Within r²SCAN+rVV10, the reaction RuCpEt(CO)2 → RuC9H10O2* (in which the surface's Si-N bond parts; RuCpEt(CO)2 = dicarbonyl(cyclopentadienyl)(ethyl)ruthenium) at a full inhibitor layer of acetylacetone (enol) (bound by Hacac + NH2* → C5H7O2* + NH3; 3.4 per nm²) on amorphous Si3N4 surface with 4.3 NH2 nm⁻² and 4.3 NH nm⁻² (1.16 nm² cell) (remark: not checked against measurements; from a constrained structure, not a true saddle; its edge-sharing tetrahedra may be unusually reactive; one patch of a glass that a learned potential made; the slab has a lower form) is found to have a TS energy relative to separated reactants of 4.71 eV, a transition-state energy relative to the adsorbed state of 5.38 eV and an inhibitor-induced shift in transition-state energy (inhibited minus uninhibited surface, each at its best site) of 4.35 eV.

Within optB88-vdW//r²SCAN+rVV10, the reaction AlCl3 → AlCl2* + Cl* at a full inhibitor layer of aniline (bound by aniline → C6H6N* + ½ H2; 1.9 per nm²) on bare Ru(0001) (1.57 nm² cell) (remark: not checked against measurements; an unconfirmed saddle) is found to have a TS energy relative to separated reactants of -2.30 eV, a transition-state energy relative to the adsorbed state of 0.15 eV and an inhibitor-induced shift in transition-state energy (inhibited minus uninhibited surface, each at its best site) of -0.10 eV.

Within r²SCAN+rVV10, the reaction Si-O + H2O → Si-OH + H-O of one molecule with one Si-O bond in amorphous-phase SiO2 (at one 1.65 Å bond picked for a low product, with the attacked Si bonded to 4 O, and the leaving O to 2 Si at an angle of 157° to the bond) (remark: barely checked against measurements; a learned potential made the glass; probably about 0.2 eV too low, to judge by coupled cluster on molecules) is found to have an energy of the transition state with respect to the separated reactants (free molecule and glass) of 0.36 eV and an activation energy relative to the molecule's lowest-energy state next to the bond of 0.46 eV.

Within rev-vdW-DF2//r²SCAN+rVV10, the reaction [C6H4N3]* + Mo(CO)6 → [C6H4N3]Mo(CO)5* + CO at a full inhibitor layer of benzotriazole (bound by benzotriazole + OH* → C6H4N3* + H2O; 3.6 per nm²) on a-Al2O3 slab with 7.2 surface OH per nm² (1.11 nm² cell) (remark: not checked against measurements; one patch of a glass that a learned potential made; the slab has a lower form) is found to have a TS energy relative to separated reactants of 1.33 eV, a transition-state energy relative to the adsorbed state of 1.82 eV, an E(adsorbed products) − E(separated reactants) of 0.48 eV and a ΔEr for non-interacting reactants going to non-interacting products of 0.65 eV.

Within optB88-vdW//r²SCAN+rVV10, the reaction [C5H14NSi]* + MoCp2H2 → H* + [C5H14NSi]MoH(C5H5)2* (MoCp2H2 = bis(cyclopentadienyl)dihydridomolybdenum) at a full inhibitor layer of (dimethylamino)trimethylsilane (bound by SiMe3(NMe2) → SiC5H14N* + ½ H2; 2.0 per nm²) on clean (110) surface of tungsten (1.48 nm² cell) (remark: not checked against measurements; a structure isn't fully relaxed; from a constrained structure, not a true saddle) is found to have a TS energy relative to separated reactants of 3.60 eV and a transition-state energy relative to the adsorbed state of 4.38 eV.

The reaction C5H4N* + H2 → pyridine + H* at a full inhibitor layer of pyridine (bound by pyridine → C5H4N* + ½ H2; 4.7 per nm²) on clean (111) surface of copper (1.48 nm² cell) was studied in r²SCAN+rVV10 (remark: this method missed its lab check on layers' densities and losses), where its TS energy relative to separated reactants equals 0.70 eV, its largest on-path barrier, referenced to a local minimum along the path equals 0.57 eV, its E(adsorbed products) − E(separated reactants) equals -0.71 eV, its ΔEr for non-interacting reactants going to non-interacting products equals -0.02 eV and its energy cost of desorbing the volatile by-product equals 0.69 eV.

Within optB88-vdW//r²SCAN+rVV10, the reaction O-H* + HfCp2Me2 → O-Hf(C5H5)Me2* + CpH (HfCp2Me2 = bis(cyclopentadienyl)dimethylhafnium) at a full inhibitor layer of bis(dimethylamino)dimethylsilane (bound by SiMe2(NMe2)2 + H* → SiC4H12N* + C2H7N; 1.7 per nm²) on a-HfO2 slab with 6.7 surface OH per nm² (1.19 nm² cell) (remark: not checked against measurements; from a constrained structure, not a true saddle; includes a rearrangement of the surface; one patch of a glass that a learned potential made; the true top may be higher) is found to have a TS energy relative to separated reactants of 1.73 eV, a transition-state energy relative to the adsorbed state of 2.55 eV and an inhibitor-induced shift in transition-state energy (inhibited minus uninhibited surface, each at its best site) of 1.83 eV.

Within rev-vdW-DF2//r²SCAN+rVV10, the reaction Mo(NtBu)2(NMe2)2 → Mo(NtBu)(NMe2)2* + NtBu* (Mo(NtBu)2(NMe2)2 = bis(tert-butylimido)bis(dimethylamido)molybdenum) at a full inhibitor layer of bis(dimethylamino)dimethylsilane (bound by SiMe2(NMe2)2 → SiC6H17N2* + ½ H2; 2.0 per nm²) on bare Mo(110) (1.54 nm² cell) (remark: not checked against measurements; from a constrained structure, not a true saddle; its electronic state is in doubt) is found to have a TS energy relative to separated reactants of 5.79 eV, a transition-state energy relative to the adsorbed state of 6.45 eV and an inhibitor-induced shift in transition-state energy (inhibited minus uninhibited surface, each at its best site) of 9.99 eV.

The reaction MoF6 → MoF5* + F* at a full inhibitor layer of pyridine (bound by pyridine → C5H4N* + ½ H2; 4.5 per nm²) on clean TiN(100) (1.78 nm² cell) was studied in rev-vdW-DF2//r²SCAN+rVV10 (remark: not checked against measurements; from a constrained structure, not a true saddle; the top may be a constrained point on the way into the layer), where its TS energy relative to separated reactants equals -0.74 eV and its inhibitor-induced shift in transition-state energy (inhibited minus uninhibited surface, each at its best site) equals 2.88 eV.